First-principles data

Within HSE06 ΔSCF on r2SCAN+rVV10 geometries, a C atom (in C5H5; bonded to H and 2 C, and to Si of the surface; one of 2 alike) of the adsorbed product of the step MgCp2 → Mg(C5H5)* + C5H5* on unpassivated silicon (100) in the p(2×2) tilted-dimer structure (coverage 0.85 × 10¹⁴ cm⁻²) (remark: not checked against measurements; the product may have lower forms; less sure, as electrons probably drifted into a level that the hole pulls down) is found to have a chemical shift of the C 1s binding energy against C with H, 2 C and Mg neighbours in magnesocene vapour of 0.10 eV.
A C atom (bonded to H and 2 C; one of 4 alike) of intact adsorbed benzotriazole on dehydrated a-SiO2 surface carrying free OH groups (1.4 per nm²) alongside strained, exposed Si atoms (coverage 0.69 × 10¹⁴ cm⁻²) was studied in HSE06 ΔSCF on r2SCAN+rVV10 geometries (remark: not checked against measurements; one small patch, and a learned potential made the glass; the surface is metastable, as it has a lower form), where its core-level C 1s binding-energy shift (relative to C bonded to H and 2 C in gaseous benzotriazole, a mean over 4 such atoms) equals 0.78 eV.